1. Cd$_{2}$ZnO$_{3}$ (Imm2, orthorhombic): HSE06 hybrid DFT N$_{v}$*K* (electrons, HSE06) 0.9, effective mass m* of electrons along the axis of smallest mass from the HSE06 hybrid functional 0.18 m_0, largest principal electron effective mass (HSE06) 0.20 m_0, assured electron complexity factor (HSE06) 0.9, assured electron DOS mass m$_{de}$ calculated with the HSE06 hybrid functional 0.18 m_0, limited electron density-of-states effective mass (HSE06) 0.18 m_0
2. Cd3I5Cl (P31m): HSE06 hybrid DFT N$_{v}$*K* (electrons, HSE06) 5.2, effective mass m* of electrons along the axis of smallest mass from the HSE06 hybrid functional 0.53 m_0, largest principal electron effective mass (HSE06) 0.88 m_0, HSE06 minimum direct CB1–CB2 splitting near the CBM 0.20 eV, assured electron complexity factor (HSE06) 1, assured electron DOS mass m$_{de}$ calculated with the HSE06 hybrid functional 0.34 m_0
3. ZnBe$_{2}$Te$_{3}$ (Cmc2$_{1}$, orthorhombic): HSE06 hybrid DFT N$_{v}$*K* (electrons, HSE06) 10.6, effective mass m* of electrons along the axis of smallest mass from the HSE06 hybrid functional 0.30 m_0, largest principal electron effective mass (HSE06) 1.17 m_0, HSE06 minimum direct CB1–CB2 splitting near the CBM 0.22 eV, assured electron complexity factor (HSE06) 2.3, assured electron DOS mass m$_{de}$ calculated with the HSE06 hybrid functional 0.67 m_0
4. TiNiSi (F-43m): HSE06 hybrid DFT N$_{v}$*K* (electrons, HSE06) 4.2, effective mass m* of electrons along the axis of smallest mass from the HSE06 hybrid functional 0.69 m_0, largest principal electron effective mass (HSE06) 0.69 m_0, HSE06 minimum direct CB1–CB2 splitting near the CBM 0.93 eV, assured electron complexity factor (HSE06) 4.2, assured electron DOS mass m$_{de}$ calculated with the HSE06 hybrid functional 1.78 m_0
5. SiP (silicon phosphide) (P6$_{3}$/mmc, hexagonal): HSE06 hybrid DFT N$_{v}$*K* (electrons, HSE06) 5.6, effective mass m* of electrons along the axis of smallest mass from the HSE06 hybrid functional 0.25 m_0, largest principal electron effective mass (HSE06) 1.75 m_0, HSE06 minimum direct CB1–CB2 splitting near the CBM 0.00 eV, assured electron complexity factor (HSE06) 5.6, assured electron DOS mass m$_{de}$ calculated with the HSE06 hybrid functional 1.12 m_0
6. ScAsSe$_{2}$S (P2$_{1}$/m, monoclinic): HSE06 hybrid DFT N$_{v}$*K* (electrons, HSE06) 4, effective mass m* of electrons along the axis of smallest mass from the HSE06 hybrid functional 0.21 m_0, HSE06 minimum direct CB1–CB2 splitting near the CBM 0.54 eV, assured electron complexity factor (HSE06) 4, assured electron DOS mass m$_{de}$ calculated with the HSE06 hybrid functional 1.23 m_0, minimum vertical separation between the two lowest conduction bands near the CBM (HSE06, up to 5 eV) 0.54 eV
7. willemite-II silicon nitride (I-43d, cubic): HSE06 hybrid DFT N$_{v}$*K* (electrons, HSE06) 7.9, effective mass m* of electrons along the axis of smallest mass from the HSE06 hybrid functional 0.67 m_0, largest principal electron effective mass (HSE06) 0.67 m_0, HSE06 minimum direct CB1–CB2 splitting near the CBM 0.03 eV, assured electron complexity factor (HSE06) 7.9, assured electron DOS mass m$_{de}$ calculated with the HSE06 hybrid functional 2.67 m_0
8. Mg$_{2}$HgTe$_{3}$ (I-4m2, tetragonal): HSE06 hybrid DFT N$_{v}$*K* (electrons, HSE06) 0.9, effective mass m* of electrons along the axis of smallest mass from the HSE06 hybrid functional 0.15 m_0, largest principal electron effective mass (HSE06) 0.16 m_0, HSE06 minimum direct CB1–CB2 splitting near the CBM 1.6 eV, assured electron complexity factor (HSE06) 0.9, assured electron DOS mass m$_{de}$ calculated with the HSE06 hybrid functional 0.15 m_0
9. RbYTe$_{2}$ (P6$_{3}$/mmc, hexagonal): HSE06 hybrid DFT N$_{v}$*K* (electrons, HSE06) 4.1, effective mass m* of electrons along the axis of smallest mass from the HSE06 hybrid functional 0.46 m_0, largest principal electron effective mass (HSE06) 0.70 m_0, HSE06 minimum direct CB1–CB2 splitting near the CBM 0.13 eV, assured electron complexity factor (HSE06) 4.1, assured electron DOS mass m$_{de}$ calculated with the HSE06 hybrid functional 1.32 m_0
10. AlGeSi$_{3}$Te (R-3m, rhombohedral): HSE06 hybrid DFT N$_{v}$*K* (electrons, HSE06) 9.7, effective mass m* of electrons along the axis of smallest mass from the HSE06 hybrid functional 0.29 m_0, largest principal electron effective mass (HSE06) 2.51 m_0, HSE06 minimum direct CB1–CB2 splitting near the CBM 0.04 eV, assured electron complexity factor (HSE06) 9.7, assured electron DOS mass m$_{de}$ calculated with the HSE06 hybrid functional 1.86 m_0
11. RuBeSi (Fdd2): HSE06 hybrid DFT N$_{v}$*K* (electrons, HSE06) 2.6, effective mass m* of electrons along the axis of smallest mass from the HSE06 hybrid functional 1.26 m_0, largest principal electron effective mass (HSE06) 2.74 m_0, HSE06 minimum direct CB1–CB2 splitting near the CBM 0.31 eV, assured electron complexity factor (HSE06) 2.6, assured electron DOS mass m$_{de}$ calculated with the HSE06 hybrid functional 3.02 m_0
12. BaSe2 (P63/mmc): HSE06 hybrid DFT N$_{v}$*K* (electrons, HSE06) 1.9, effective mass m* of electrons along the axis of smallest mass from the HSE06 hybrid functional 0.83 m_0, largest principal electron effective mass (HSE06) 1.48 m_0, HSE06 minimum direct CB1–CB2 splitting near the CBM 0.48 eV, assured electron complexity factor (HSE06) 1.9, assured electron DOS mass m$_{de}$ calculated with the HSE06 hybrid functional 1.82 m_0